formula & symmetry & case & theory & energy relative to the unstrained structure [meV per atom] & σ_uniaxial (tensile > 0) [GPa] \\
\hline
Ge3Si & P-4m2, #115 & uniaxial [001] strain of +3% & r2SCAN & 7.010 & 3.561 \\